DFT results

Mg₃ZnO₄ (Pm-3m), neutral magnesium-site vacancy, 32-atom cell by DFT (PBE) (remark: doubtful: the moment doesn't fit the electron count, so bands are partly filled on this k-mesh) => computed largest spacing between adjacent energy levels near the Fermi level 2.355 eV, computed E_gap (HOMO-LUMO) 0.000 eV
copper chromium diselenide (11-20) surface (R3m), 3.7 Å film by DFT (PBEsol) => electronic DOS in a window of about ±0.2 eV centered on the Fermi energy 0.430 states/eV per atom, spin polarization near the Fermi level 100 %, largest local spin magnetic moment μ_spin 2.983 Bohr magnetons
LiCoAs (P4/nmm), (001) surface, 12.3 Å film by r2SCAN meta-GGA (remark: doubtful: it includes the strain energy of another functional's geometry) => surface energy per unit area 0.42 J/m²
PdPt₃Se₄S₄ (P-1) by DFT (PBEsol) => average bond length from Pt to its 4 closest atoms 2.366 Å